DFT results

When H3PO4-mediated Si–O bond scission in the SiO2 model cluster Si(OH)2F-OSi(OH)3 in water (with 4 extra explicit water molecules and 1 M etchant, via an associative route) is calculated with ωB97M-V/C-PCM//B3LYP-D4 (remark: this method missed its lab check), the Gibbs energy of the product complex relative to the separated reactants (25 °C) is 43.6 kJ/mol. When Ru24W36C40 with an amorphous structure (melt-quench model) is calculated with r2SCAN on PBEsol geometries (remark: some light atoms bonded to each other; not fully relaxed; a learned potential made the glass), the rough share of the projected density of states at the Fermi level (on Ru) is 46 %, the rough share of the projected density of states at the Fermi level (on W) is 47 % and the rough share of the projected density of states at the Fermi level (on C) is 7 %. We ran optB88-vdW//rev-vdW-DF2 on CH3 adsorbed on Si-terminated tetragonal MoSi2(112) precovered with 4.0 N(CH3)2 per nm² (cell cross-section 1.24 nm^2) (remark: the same calculation in rev-vdW-DF2 missed its lab check on clean surfaces) and found that its adsorption energy (negative if bound) is -2.41 eV and its change in adsorption energy from the clean surface (positive if weaker) is 0.41 eV. When an ordered monolayer of the alcohol C8H18O (R-OH → RO* + ½ H2, R = octyl) on bare Cu(100) (4.51 molecules per nm², 2 per cell) is calculated with optB88-vdW on rev-vdW-DF2 geometries (remark: this kind of calculation missed its lab check; such changes were mostly too negative; noisy by about 0.05 eV), the change in work function on coating is -1.48 eV. When an ordered monolayer of the sulfonic acid C6H6O3S (R-SO3H → RSO3* + H*, R = phenyl, H* on a surface anion) on bare GaN(10-10) (2.43 molecules per nm², 2 per cell) is calculated with rev-vdW-DF2 (remark: this kind of calculation missed its lab check), the monolayer thickness (from the uncoated surface's top atom to the molecules', not counting H) is 5.0 Å. We ran DFT (r2SCAN) on an In atom (bonded to 6 O; 3.87 Å from the defect) at an O vacancy (charge +2; the missing O was bonded to 3 In; nearest metals In at 1.9 Å, In at 2.0 Å, In at 2.2 Å, In at 3.7 Å and In at 3.9 Å) in indium zinc oxide (amorphous, 5 In per 1 Zn) (remark: not checked against measurements; a learned potential made the glass; without the cell's charged background, about 0.2 eV higher per unit of positive charge; with the core hole its sign may differ) and found that its initial-state In 1s binding-energy shift (relative to its element's mean in the defect-free film) is -0.15 eV and its initial-state In 1s binding-energy shift (relative to the same atom without the defect) is -0.16 eV. We ran LAK + Landauer transport on H at the Σ3 (112)[1-10] symmetric tilt grain boundary (coherent twin) in bcc W (interstitial, 2.71 solute atoms per nm²) (remark: the same calculation in r2SCAN missed its lab check on pure metals' clean boundaries; may not be converged) and found that its specific resistance added to the clean boundary's is -0.020 fΩ m², its specific resistance is 1.08 fΩ m², its mean electron reflection probability is 44.2 % and its Landauer conductance per area is 0.4080 ×10¹⁵ S/m². We ran r2SCAN+rVV10 on the reaction Ge-Se + HCl → Ge-Cl + H-Se of one molecule with one Ge-Se bond in amorphous GeSe2 network (one typical bond, r = 2.38 Å, θ(Ge–Se–Ge) = 80°, nearest neighbors of attacked Ge: 4 Se, of leaving Se: 2 Ge) (remark: a learned potential made the glass) and found that its theoretical gap of the cell at Γ (before the molecule comes) is 1.28 eV, its theoretical gap of the cell at Γ (with the molecule beside it, before it reacts) is 1.29 eV and its theoretical gap of the cell at Γ (in the product) is 1.27 eV. When the Al knock-on in Al1 Sb1 [F-43m, cubic] (4-fold coordinated by Sb, 144 atoms in the cell, 0 K, knock-on direction ≈3° from [-1-1-1] and 68° from an outward bond vector, Sb atom 4.6 Å ahead and 2.3 Å off that line, one run with recoil energy 24.8 eV) is calculated with HSE06 on r2SCAN geometries (remark: not checked against measurements; may depend on the cell's size, as an interstitial ended nearer an image of its vacancy; run without spin, though a magnetic state lies lower), the energy stored in the relaxed damage is 5.26 eV. When Zr_Ge in zinc-blende Ge0.5Si0.5 [F-43m, cubic] (ordered cell, q = 0, Zr relaxed off-site) is calculated with HSE06 (partly with r2SCAN force constants) + T-matrix (remark: not checked against measurements; from a small supercell, whose images affect the defect strongly; the real, disordered material conducts heat much less well), the lowest resonant phonon-scattering frequency (sharp or broad, from the scattering phase shifts) is 2.4 THz. We ran RPBE//rev-vdW-DF2 on the reaction Ir(EtCp)(cod)* → Ir(cyclo[C(CHCH3)CHCHCHCH])(cod)* + H* on Ir(111) precovered with 3.7 CO per nm² (1.61 nm² cell, cod: 1,5-cyclooctadiene) (remark: any barrier to entering the layer is left out) and found that its energy of the transition state relative to the gas-phase reactant is 1.44 eV. We ran rev-vdW-DF2 on gaseous Hf2(acac)2(OiPr)6 in the saturated vapor over solid Hf2(acac)2(OiPr)6 (molecular solid, space group P-1, 1 formula unit in the primitive cell, assumed isostructural with the zirconium analog) (remark: this method missed its lab check on differences between like compounds; melting and decomposition are ignored; this method overstates metal-organics' vapor pressures, on average over tenfold; this functional's sublimation energies depend on the pseudopotentials) and found that its mole fraction (at the temperature where the vapor pressure is 1 Torr) is 1. We ran DFT (r2SCAN) on the Sn_C-C_i associate in C [Fd-3m, cubic] (charge -1, Cs symmetry, local vibrational mode: the 5th highest of 5 found about its light atoms, mostly of atoms other than the defect's C) (remark: the defect has a further local mode, which wasn't calculated) and found that its share of the mode's kinetic energy (on a nearby C, the 3rd highest in share of 3 such) is 0.02. When Al on Ga's site next to interstitial F in InGaZnO4 [P2/m] (with its cations ordered, net spin 1 μB at charge 0 and 0 μB at charge -1) is calculated with DD-r2SCAN, the transition level above valence band (0/-1) is 1.63 eV and the transition level below conduction band (0/-1) is 2.46 eV. We ran DFT (r2SCAN) on an O atom (bonded to 2 In and 1 Ga; 3.22 Å from the defect) at an O vacancy holding two H (charge +2; as one H on metal and a hydroxyl; the missing O was bonded to 2 In, 1 Ga and 1 Zn; nearest metals Zn at 1.8 Å, Ga at 1.9 Å, In at 2.8 Å, In at 2.8 Å and In at 3.2 Å) in amorphous In-Ga-Zn oxide (In:Ga:Zn = 3:2:1) (remark: not checked against measurements; a learned potential made the glass; without the cell's charged background, about 0.2 eV higher per unit of positive charge; with the core hole its sign may differ) and found that its initial-state O 1s binding-energy shift (relative to its element's mean in the defect-free film) is -0.09 eV and its initial-state O 1s binding-energy shift (relative to the same atom without the defect) is 0.29 eV. When Cr_Mg in Mg1 O1 [Fm-3m, cubic] (charge +2, spin 1, about C2h symmetry, nucleus: Cr with 6 O at 1.92 to 1.99 Å, part of the defect and with the most spin) is calculated with hybrid DFT (HSE06), the net spin on the atom (in its Voronoi cell) is 1.981 electrons, the net s spin on the atom (in its PAW sphere) is 0.016 electrons, the net p spin on the atom (in its PAW sphere) is 0.023 electrons and the net d spin on the atom (in its PAW sphere) is 1.960 electrons. We ran r2SCAN+rVV10 on a 6-atom molybdenum nucleus on the surface of monolayer MoTe2 (remark: this method missed its lab check; reactions weren't searched for, so a lower one may exist) and found that its energy of a form that breaks surface bonds, relative to the lowest intact form is -10.78 eV. When a Ga vacancy with added H near the interface of Al2O3 on GaN(0001) (interface 1 (Al2O3 on Ga-polar GaN(0001)), 3.4 Å into the GaN) is calculated with hybrid DFT (HSE06) (remark: one site in one model; this method missed its lab check), the isotropic N-14 hyperfine coupling of the atom with the most spin (charge state 0) is 15.6 MHz. We ran LDA on r2SCAN+rVV10 geometries on a free-standing (110) film of 4 cation layers cut from α-PbO2-type (Pbcn) TiO2 (indexed on a 4.5 × 5.5 × 4.9 Å cell, with 3 H2O taken up on each face per 35 Å² cell) (remark: not checked against measurements; these methods wrongly put other TiO2 phases below rutile) and found that its energy relative to the bulk rutile (P42/mnm) phase and free H2O at 0 K is -229.9 meV per cation and its energy of the crystal that it was cut from relative to the bulk rutile (P42/mnm) phase is -28.2 meV per cation. We ran RPBE ΔSCF on r2SCAN+rVV10 geometries on an Al atom (in CH3AlCl2; bonded to C and 2 Cl, and to 2 Si and 2 Ti of the surface) of reacted AlMeCl2 (inserted into a surface bond) on clean (001)-oriented C54 TiSi2 surface (adsorbed at an areal density of 0.64/nm²) (remark: its lab check passed, but had no case like this; the thin slab distorts; the surface is metastable, as it has a lower form; its calibration, in a metal, may not carry over; other products may be lower) and found that its core-level Al 2p3/2 binding energy (from the Fermi level, calibrated to one measured line) is 74.09 eV. We ran DD-PBE0 on HSE06 geometries on Hf on Si's site next to Si on N's site in β-Si3N4 [P63/m] (charge -2, spin 1/2, on the N site with 3 Si at a mean 1.74 Å, about C1 symmetry) and found that its net spin on all the Hf atoms is 0.17 electrons, its net spin on all the N atoms is 0.27 electrons and its net spin on all the Si atoms is 0.56 electrons. We ran r2SCAN ΔSCF on r2SCAN+rVV10 geometries on a C atom (in C2H6N; bonded to 3 H and N; one of 2 alike) of reacted Ta(NMe2)5 (split into C8H24N4Ta (on Ni and Si) and C2H6N (on Ni and Si)) on clean (010) face of orthorhombic NiSi (Pnma, shortest axis b) (adsorbed at an areal density of 0.44/nm²) (remark: not checked against measurements; the thin slab distorts; the surface is metastable, as it has a lower form; other products may be lower) and found that its core-level C 1s binding-energy shift (relative to C bonded to 3 H and N in gaseous Ta(NMe2)5, after adding the adsorbate-free surface's work function) is -0.22 eV, its initial-state part of the C 1s shift (relative to C bonded to 3 H and N in gaseous Ta(NMe2)5, after adding the adsorbate-free surface's work function) is 1.65 eV and its final-state (screening) part of the C 1s shift (relative to C bonded to 3 H and N in gaseous Ta(NMe2)5, after adding the adsorbate-free surface's work function) is -1.87 eV. We ran HSE06 ΔSCF on r2SCAN+rVV10 geometries on a Ga atom (in CH4GaO; bonded to O and C, and to 2 O of the surface) of the adsorbed product of the step O-GaMe2* + H2O → O-GaMe(OH)* + CH4 (earlier: GaMe3 binds at O-H and loses Me as CH4) on hydroxylated β-Ga2O3(010), with 5.8 terminal OH and 5.8 bridging OH per nm² (coverage 0.73 per nm²) (remark: not checked against measurements; the product may have lower forms) and found that its core-level Ga 2p3/2 binding-energy shift (relative to Ga bonded to 3 C in gaseous GaMe3) is -0.08 eV. We ran hybrid DFT (HSE06) on H_i near the o-HfO2(100)/a-SiO2 interface (z = 0.9 Å into a-SiO2 (z = 0 at interface 1), nearest bonded atoms 1 O at q = +1 and 1 Si at q = -1) (remark: one site in one model; a metastable level; the H stays a proton, with its electrons on the stack's own atoms; this method missed its lab check) and found that its transition level above valence band of amorphous SiO2 (0/-1) is 2.80 eV and its transition level below conduction band of amorphous SiO2 (0/-1) is 4.67 eV. When Ge on Zr's site next to Ge on Zr's site in monoclinic ZrO2 [P21/c] (charge +1, spin 1/2, about Ci symmetry, nucleus: Zr with 7 O at 2.01 to 2.31 Å, 2.26 Å from the atom with the most spin, mean of 2 alike) is calculated with hybrid DFT (HSE06), the quadrupole coupling eQVzz/h of ⁹¹Zr is -35.3 MHz, the field-gradient asymmetry η is 0.22, the net spin on the atom (in its Voronoi cell) is -0.002 electrons, the net s spin on the atom (in its PAW sphere) is -0.001 electrons and the net d spin on the atom (in its PAW sphere) is -0.003 electrons. We ran TASK on r2SCAN+rVV10 geometries on substitutionally N-doped HfS2 (P-3m1, 2.08% of S sites, 6.2×10²⁰ cm⁻³) (ordered uncharged dopants in a bulk layered crystal, r2SCAN+rVV10-optimized lattice of the undoped material, spin-orbit effects ignored) (remark: the same calculation in HSE06 missed its lab check) and found that its theoretical change in the band gap on doping (between the host-like band edges) is 0.093 eV. When cyclo[CCHCH2CH2CHCHCH2CH]_ads → cyclo[CCH2CH2CHCCHCH2CH]_ads + H_ads at the platinum (111) surface is calculated with r2SCAN+rVV10//rev-vdW-DF2 (remark: not checked against measurements), the reaction energy (each species adsorbed separately) is -0.33 eV. When the reaction O-H* + O-ZnCl* → (O)2Zn* + HCl (later ligand exchange; following O-H* + ZnCl2 → O-ZnCl* + HCl; the grafted Zn is bonded to one O and one OH of the surface) on amorphous SiO2 surface with an OH density of 4.1 nm⁻² (periodic surface cell, 1.45 nm²) is calculated with ωB97M-V//r2SCAN+rVV10 (remark: r2SCAN+rVV10 missed its lab check on barriers; a lower path may exist; may be largely strain; one patch of a glass that a learned potential made; the saddle may be that of another motion), the activation barrier is 1.51 eV, the reverse barrier (from the adsorbed products) is 0.12 eV and the overall barrier (largest rise from any state to a later one, desorption included) is 1.88 eV. We ran harmonic transition-state theory on rev-vdW-DF2 on the reaction Co(tmeda)Cl2* → Co(CH3N(CH2)CH2CH2N(CH3)CH3)Cl2* + H* on Co/Si-terminated CoSi(100) precovered with 5.1 CH3 per nm² (1.56 nm² cell, tmeda: tetramethylethylenediamine) (remark: this method missed its lab check on clean surfaces' barriers; the barrier may be too low, as DFT didn't follow the whole path; may be too fast, as any rise to the separated fragments isn't counted) and found that its log10 of the forward rate constant in s⁻¹ (200 °C) is -3.0, its log10 of the forward rate constant in s⁻¹ (300 °C) is -0.1, its log10 of the forward rate constant in s⁻¹ (400 °C) is 1.9 and its log10 of the reaction probability per collision from the gas (300 °C, if the layer doesn't block it) is -3.2. When a Ga atom (bonded to 4 O; 3.66 Å from the defect) at an O vacancy (charge +2; the missing O was bonded to 3 Ga; nearest metals Ga at 2.2 Å, Ga at 2.6 Å, Ga at 2.6 Å, Ga at 3.1 Å and Ga at 3.2 Å) in indium gallium oxide (amorphous, 1 In per 2 Ga) is calculated with HSE06 on r2SCAN geometries (remark: such values missed their lab check; a learned potential made the glass; includes a lasting rearrangement of the glass), the quadrupole coupling C_Q of ⁷¹Ga is 34.1 MHz. When a Ga atom (bonded to 4 O; 2.68 Å from the defect) at an O vacancy holding two H (charge +2; as one H on metal and a hydroxyl; the missing O was bonded to 1 Ga and 3 Zn; nearest metals Zn at 1.9 Å, Zn at 2.0 Å, Zn at 2.3 Å, Ga at 3.1 Å and Zn at 3.4 Å) in amorphous In-Ga-Zn-O (In:Ga:Zn = 2:1:3) is calculated with DFT (r2SCAN) (remark: such values missed their lab check; a learned potential made the glass), the quadrupole coupling C_Q of ⁷¹Ga is 11.6 MHz and the field-gradient asymmetry η is 0.27. When the reaction N-AlMeCl* + H → N-AlCl* + CH4 (ligand's removal by a hydrogen atom; following N-H* + AlMe2Cl → N-AlMeCl* + CH4; the grafted Al is bonded to one N and one NH2 of the surface) on NH2/H-terminated AlN(10-10) (one NH2 per surface Al, one H per surface N) (slab area 0.93 nm² per cell) is calculated with HSE06-D3(BJ)//r2SCAN+rVV10 (remark: not checked against measurements), the activation barrier (from the adsorbed state) is 0.80 eV, the transition-state energy (relative to the separated reactants) is 0.79 eV, the reverse barrier (from the adsorbed products) is 2.15 eV and the overall barrier (largest rise from any state to a later one, desorption included) is 0.80 eV.